With r²SCAN, we obtain for KTlBe2F8 in C2/m a hole mass (at 15° from [10−1]) of 7.0 m_e and a hole mass (along b) of 7.7 m_e.

Calculations on C₄HN₇O₃ in No. 14 with r2SCAN+rVV10 yield an electron density of states mass of 5.2 m_e, an effective density of conduction states at 300 K of 3e+20 per cm³, a distance to the next conduction band of 0.00 eV, a hole mass of 7.8 m_e, a hole density of states mass of 12 m_e and an effective density of valence states at 300 K of 9.9e+20 per cm³.

Calculations on Sr₄N₂I in No. 166 with r2SCAN+rVV10 yield an energy of formation of -1.07 eV/atom.

Calculations on TlK₃Cs₂Cl₆ in No. 12 with r2SCAN+rVV10 yield an energy of formation of -2.10 eV/atom.